Computed values

Crystal; Symmetry; Functional; Cohesive energy [eV/atom]; experimental value
ordered LiAgSe₀.₅S₀.₅; Pm; AFQMC; 3.227; -
K₂HSeI; P2₁/m; AFQMC; 2.808; -
CdAlSbSe; R3m; AFQMC; 3.073; -
zinc-blende BeSe; F4̄3m; AFQMC; 4.086; cohesive energy = 725 kJ/mol (heats of formation)
AgAlS₂; P3m1; AFQMC; 4.006; -
Sr2SeTe; P4/mmm; AFQMC; 4.208; -
BeB2C2; Pnnm; AFQMC; 6.096; -
CsHO; Cmc21; AFQMC; 3.410; -
K₂TeO₄; I4/mmm; AFQMC; 3.674; -
K2InGaH4; Amm2; AFQMC; 2.301; -
Au₃As; Pm3̄m; AFQMC; 2.807; -
ZnH₄O₂BrCl; Cm; AFQMC; 3.236; -
KNaLiAlH6; F-43m; AFQMC; 2.465; -
AlB4N3P2; Imm2; AFQMC; 5.293; -
CsBrF₂; C2/m; AFQMC; 2.809; -
AsNO; Cc; AFQMC; 3.781; -